DFT results

[HSE06-D3(BJ)//r2SCAN+rVV10] a-Si₃N₄ with 4.3 NH₂/nm² and 4.3 NH/nm², reaction Ru(tmm)(CO)3 → RuC7H6O3(NH2)* (in which the surface's Si-N bond parts, with what it took from the surface in brackets; Ru(tmm)(CO)3 = tricarbonyl(trimethylenemethane)ruthenium), 1.16 nm² cell (remark: r2SCAN+rVV10 missed its lab check on barriers; its edge-sharing tetrahedra may be unusually reactive; one patch of a glass that a learned potential made; the slab has a lower form): energy barrier with respect to the adsorbed state = 1.62 eV, transition-state level, with the zero of energy at the separated reactants = 0.86 eV
[PBE0-D3(BJ)/SMD//B3LYP-D4 with no outer waters] formation of [Fe(NH₃)₄(H₂O)₂]³⁺ from [Fe(NH₃)₃(H₂O)₃]³⁺ and NH₃ in water with loss of H₂O (remark: the same calculation in ωB97M-V/SMD missed its lab check; the method's mean absolute error on like measurements is 8.8 log units): log10 of the stability constant at 25 °C = 5.2
[PBEsol + transition-state theory with r2SCAN vibrations] Rh2Si (Pnma), 0.2 at.% excess Si (remark: the same calculation in r2SCAN missed its lab check on diffusion in compounds; a lower path may exist): Arrhenius activation energy of the c-axis mass-transport diffusion coefficient of complete formula units (not a tracer coefficient) at 300 °C = 2.34 eV, log10[Df.u. (cm² s⁻¹)] for net mass transport, not tracer diffusion, at 100 °C, ∥ c = -34.3, log10[Df.u. (cm² s⁻¹)] for net mass transport, not tracer diffusion, at 300 °C, ∥ c = -23.3, log10[Df.u. (cm² s⁻¹)] for net mass transport, not tracer diffusion, at 400 °C, ∥ c = -20.2
[transition-state theory on r2SCAN+rVV10] W(110) (clean surface), reaction HfCl4 → HfCl3* + Cl* at a full inhibitor layer of ethanethiol (bound by EtSH → C2H5S* + ½ H2; 6.1 per nm²), 1.48 nm² cell, gas at 10 Pa (remark: not checked against measurements; an unconfirmed saddle; other bonds change too; the inhibitors move aside, over an unknown barrier; with estimated vibrations): base-10 logarithm of the per-site forward rate in s⁻¹ at 250 °C, assuming no reverse reaction = 4.1
[r2SCAN ΔSCF on r2SCAN+rVV10 geometries] (0001)-oriented wurtzite-phase ZnO, surface-hydroxylated to 5.6 bridging OH groups/nm², surface O atom (bonded to H and 2 Zn; accepting an H bond from O; 0.1 Å above the adsorbate-free surface's top heavy atom) beside the adsorbed product of the step O-H* + Hf(NMe2)4 → O-Hf(NMe2)3* + HNMe2, coverage 0.92 per nm² (remark: its lab check passed, but had no case like this; the slab has an unscreened polarization field; the slab's own field lowers the top's lines by roughly 0.2 eV against the substrate's; the product may have lower forms): O 1s BE (vs. E_vac of the adsorbate-free surface, one-point calibration to experiment) = 534.67 eV, binding energy offset of the oxygen 1s photoemission peak from the substrate's own peak = 1.40 eV, O 1s BE shift from the substrate line (initial-state part only) = 0.42 eV
[r2SCAN] orthorhombic Ni₃Sn₂, r2SCAN structure, axes b < a < c: ρ₀λ product along a (constant mean free path approximation) = 10.2 ×10⁻¹⁶ Ω m², resistivity–mean free path product for transport along b, constant-λ approximation = 16.8 ×10⁻¹⁶ Ω m², c-axis ρ₀λ figure of merit in the constant-mean-free-path approximation = 19.7 ×10⁻¹⁶ Ω m², resistivity-mean free path product ρλ in the constant-λ approximation (from the orientationally averaged conductivity) = 14.4 ×10⁻¹⁶ Ω m²
[transition-state theory on optB88-vdW//r2SCAN+rVV10] bare Pt(111), tricarbonyl(trimethylenemethane)ruthenium adsorbed on a full inhibitor layer of ethanol (bound by EtOH → C2H5O* + ½ H2; 4.2 per nm²), less one molecule per cell,, 1.67 nm² cell (remark: not checked against measurements; with estimated vibrations): kB T² d ln k_des/dT for molecular desorption at 250 °C = 0.68 eV, base-10 logarithm of the rate constant for desorption of the intact molecule in s⁻¹ at 150 °C = 9.4, base-10 logarithm of the rate constant for desorption of the intact molecule in s⁻¹ at 250 °C = 11.0, base-10 logarithm of the rate constant for desorption of the intact molecule in s⁻¹ at 350 °C = 12.0
[PBEsol + a wind-force scattering model] Cu3Al (Pmmn), jump of one host Al atom into a neighboring Al vacancy, 3.63 Å jump with fractional vector -0.5, -0.5, -0.33, with the a axis shorter than b (remark: the same calculation in r2SCAN missed its lab check): electron-wind coefficient K = Z*_wind ρ for current along the jump (negative for a push along the electron flow) = -71 μΩ-cm
[r2SCAN] osmium (P6₃/mmc, no. 194), free-standing [101̄0] nanowire (d = 0.55 nm), 8 atoms per repeat: bond deficit of the ideal cut normalised to the bulk bond count (r_cut = 3.21 Å) = 46 %, fraction of atoms with CN < CN_bulk in the ideal bulk-truncated structure = 100 %
[r2SCAN+rVV10//rev-vdW-DF2] the reaction SiCl2N(CH3)2* → N(CH3)2* + SiCl2* on Si-terminated TaSi2(10-12) (remark: the same calculation in rev-vdW-DF2 missed its lab check; the barrier may be far too high, as the path may not begin at the reactant's lowest pose): forward activation barrier from the adsorbed reactant = 0.96 eV
[HSE06 on r2SCAN+rVV10 geometries] scandium-doped wurtzite GaN (50% of cation sites), (0001) film at +2% biaxial strain, one quasi-random Ga24Sc24N48 cell (remark: this method missed its lab check): computed band-gap energy (counting any defect levels) = 3.4 eV
[r2SCAN ΔSCF on r2SCAN+rVV10 geometries] bare Cu(111), O atom (bonded to O, and to 2 Cu of the surface; one of 2 alike) of intact adsorbed O2, coverage 1.14 per nm²: O 1s core-level binding energy relative to EF (calibrated against one experimental peak) = 530.21 eV
[harmonic transition-state theory on r2SCAN+rVV10//rev-vdW-DF2] the reaction CH3C(C)O* + O* → CH2C(C)O* + OH* on Ru(10-15) (remark: the same calculation in rev-vdW-DF2 missed its lab check on barriers): log10(kf/s⁻¹) at 200 °C, per site at unit coverages = -1.0, log10(kf/s⁻¹) at 300 °C, per site at unit coverages = 1.4, log10(kf/s⁻¹) at 400 °C, per site at unit coverages = 3.1, 300 °C reverse rate constant per site at unit coverages, log10(k/s⁻¹) = 1.7
[r2SCAN with spin–orbit coupling] L12 InPt₃, r2SCAN structure: vF (Fermi-surface average) = 3.94 ×10⁵ m/s
[transition-state theory on HSE06-D3(BJ)//r2SCAN+rVV10] Si(100)-(2×1), with one H on each dimer atom, reaction Si-H* + hexyne → Si-(hexyne·H)* (hexyne = 3-hexyne), 1.18 nm² cell, gas at 10 Pa (remark: r2SCAN+rVV10 missed its lab check on sticking probabilities; a higher saddle may lie on the way; an unconfirmed saddle): kB T² d ln k/dT for the reaction from the adsorbed state at 250 °C = 1.24 eV, log k (base 10, k in s⁻¹) for the surface reaction from the adsorbed state at 250 °C = -0.6, log10 of the backward rate constant (s⁻¹) at 250 °C = -14.8, log10 of the fraction of impinging molecules that react at 250 °C = -13.4
[r2SCAN+rVV10//rev-vdW-DF2] bond scission of adsorbed (CH₃)₃CNH that gives (CH₃)₃CN* and H* on molybdenum (321) (remark: the same calculation in rev-vdW-DF2 missed its lab check): forward activation barrier from the adsorbed reactant = 0.90 eV
[r2SCAN-D4/SMD//B3LYP-D4] splitting of the silicon model compound SiH₂(OH)-Si(SiH₃)₃ at the Si-Si bond by HF in water, 3 further explicit waters, etchant at 1 mol/L, associative path (remark: this method missed its lab check): relative Gibbs energy of the pre-reactive complex (25 °C, separated reactants as zero) = 13.7 kJ/mol, Gibbs energy change at 25 °C on going from the separated reactants to transition state 1 (Si-F formation accompanied by 2 H transfers) = 46.8 kJ/mol, ΔG of the first intermediate (adduct) vs. separated reactants at 25 °C = 41.9 kJ/mol, G_rel of intermediate 2 after bond scission and attachment of a new group to the center (25 °C, reference: separated reactants) = 36.2 kJ/mol, relative Gibbs energy of the post-reaction complex (25 °C, separated reactants as zero) = -75.9 kJ/mol
[HSE06] wurtzite BeO (P63mc), Ta on Be's site: zero-phonon line energy E_ZPL for capture of an electron by the defect with charge +2 = 5.20 eV, relaxation energy for electron capture in charge state +2 = 1.17 eV, average phonon energy ⟨ħω⟩ for electron trapping at a defect of charge +2 = 107 meV, lower bound on the Huang–Rhys factor S for electron capture in charge state +2 = 10.9, classical barrier for nonradiative electron capture in the +2 charge state = 3.45 eV, emission peak energy for radiative electron capture in charge state +2 = 4.03 eV
[r2SCAN] Co substitutionals on Si sites at the (011) TB in C54 TiSi₂, 0.88 solute atoms per nm², with a the shortest axis and c the longest (remark: the functionals differ on the solute's moment): local magnetic moment on the Co solute = 1.48 μB
[optB86b-vdW] an antiparallel bilayer of MoSe2 in AbA BaB stacking, sites lettered from the bottom, anions in capitals (remark: not checked against measurements): interlayer shear mode frequency in the rigid-layer approximation = 18.0 cm⁻¹, rigid-layer breathing mode frequency = 30.6 cm⁻¹
[RPBE//r2SCAN+rVV10] HfF₄ in amorphous form, reaction Hf* + 4 F* + 2 CH3OH(g) → Hf vacancy + HfF2(OCH3)2(g) + 2 HF(g) at a top Hf atom (originally bonded to 6 F), 1.39 nm² cell (remark: r2SCAN+rVV10 missed its lab check on which materials etch; one site of one small amorphous model): overall reaction energy per atom removed = 1.62 eV
[HSE06 on r2SCAN geometries] amorphous indium gallium zinc oxide with an atomic ratio of In:Ga:Zn = 5:1:6, Zn atom (bonded to 5 O; 3.98 Å from the defect) at an O vacancy (charge 0; the missing O was bonded to 1 In, 1 Ga and 2 Zn; nearest metals Ga at 1.5 Å, In at 2.0 Å, Zn at 2.1 Å, Zn at 2.8 Å and Zn at 2.9 Å) (remark: such values missed their lab check; a learned potential made the glass): C_Q(⁶⁷Zn) = 16.9 MHz
[vdW-DF2] EtSH adsorbed on bare TiN(111), ending in Ti, coverage 1.08 per nm², reacted: split into C2H2 (on Ti), S (on Ti) and 4 × H (on Ti), 3 C-H, 1 S-C and 1 S-H bonds opened (remark: the same calculation in r2SCAN+rVV10 missed its lab check; other products may be lower): reactive adsorption energy from the gas (negative if exothermic) = -9.53 eV
[a collision-limit estimate on PBE0-D3(BJ) with Lindemann falloff] the gas-phase reaction MoOF2 → MoOF + F (remark: not checked against measurements): upper bound on the rate constant as log10(k/s⁻¹), 300 °C, 100 Pa N₂ = -34.2